DFT results

Compound & Space group & System & Method & Remark & Result \\
\hline
clean AlN(10-10) & - & C atom (in C6H16NSi; bonded to H, 2 C and N; one of 2 alike) of reacted SiH3(NiPr2) (split into C6H16NSi (on Al and N) and H (on Al)), surface concentration Γ = 1.08 nm⁻² & r2SCAN on r2SCAN+rVV10 geometries & other products may be lower & Bader charge on C in the ground state 0.29 e; final-state Bader charge of C, including the core-hole charge -0.75 e; Bader electrons gained by the adsorbate upon core-hole creation (overestimates the charge transfer) 0.16; spread of initial-state C 1s binding-energy shifts over like sites (maximum minus minimum) 0.07 eV \\
slab model of the orthorhombic Pca21 Hf0.5Zr0.5O2 (001) surface (free-standing, 6 cation layers) & - & polar axis ∥ c, alternating Hf/Zr planes, 3 H2O added per face per 26 Å², +/− faces from as-cut P & r2SCAN+rVV10 & not checked against measurements; the film left that phase as it relaxed, and what it became depends on the search & excess stress per surface in the direction of the 5.04 Å cell edge (positive values tensile) -6.74 N/m; surface excess stress per side of the slab, at right angles to the 5.04 Å cell axis (negative if compressive) -7.49 N/m; absolute in-plane excess shear stress per surface parallel to the 5.04 Å cell edge 0.02 N/m \\
m-ZrO2 & - & defect pair of zirconium-site titanium and oxygen-site nitrogen, charge +2, spin 1/2, on the O site with 3 Zr at a mean 2.09 Å, about C1 symmetry, nucleus: N with 1 O at 1.36 Å, 1 Ti at 2.02 Å and 1 Zr at 2.37 Å, part of the defect and with the most spin & DD-PBE0 on HSE06 geometries & - & ¹⁴N Fermi contact hyperfine constant 30.7 MHz; nitrogen-14 anisotropic hyperfine parameter (A∥ − a)/2 39.8 MHz; ¹⁴N nuclear quadrupole coupling constant -5.67 MHz; Voronoi spin population of the atom 0.777 electrons \\
θ-Al2O3 & C2/m, #12 & defect pair of an aluminum monovacancy and aluminum-site magnesium, charge -1, spin 3/2, on the Al site with 4 O at a mean 1.77 Å and the Al site with 6 O at a mean 1.93 Å, about Cs symmetry, nucleus: O with 3 Al at 1.89 to 1.91 Å and 1 O at 2.17 Å, 5.57 Å from the atom with the most spin & r2SCAN on HSE06 geometries & the ground state is unsure; in a test radical the isotropic part was over 25% off the all-electron value & ¹⁷O A_iso -20.8 MHz; ¹⁷O anisotropic HFCC A_aniso (A∥ = A_iso + 2A_aniso) -28.3 MHz \\
Pca21-phase Hf0.5Zr0.5O2 with magnesium on 3.12% of its cation sites, 1.56% of its O sites vacant to compensate and a further 1.56% vacant without compensation & - & fully relaxed, one Zr16Hf15MgO62 special quasirandom structure (SQS), single-domain, x_1 along the long axis and x_3 along P, with P referenced to fluorite & DFT (PBEsol) & not checked against measurements & elastic stiffness constant C44 74 GPa; elastic stiffness constant C55 76 GPa; elastic stiffness constant C66 115 GPa \\
Pt & Fm-3m, #225 & substitutional P on the Pt site at the (111) intrinsic stacking fault & RPBE on r2SCAN geometries & not checked against measurements; a lower structure may be missing & E_seg at the site nearest the fault plane, negative for binding -0.175 eV \\
RhCl(PF3)2* → Rh(PF3)2* + Cl* on Rh(111) precovered with 23.5 B/nm² & - & A = 1.57 nm² & harmonic transition-state theory on RPBE//rev-vdW-DF2 & the layer has a lower arrangement that the search missed; the surface itself rearranges; the search may have missed a lower arrangement of the layer; no saddle, and the path may rise further; may be too fast, as any rise to the separated fragments isn't counted & log10 of the reaction probability per incident gas molecule at 300 °C 0.0 \\
amorphous InGaZnO4 with 6.9 OH per nm² & - & etch step *Zn + *OH + HF(g) + NH3(g) → *Zn-F + H2O(g) + NH3(g) (HF turning OH into H2O, with NH3 as the proton's relay, with its F going to Zn), 1.16 nm² cell & RPBE//r2SCAN+rVV10 & not checked against measurements; a higher saddle may lie on the way; one patch of a glass that a learned potential made; the saddle covers only a later part of the step; the surface is metastable, as it has a lower form & E_TS − E_IS 0.05 eV; transition state energy with respect to the separated reactants -0.85 eV \\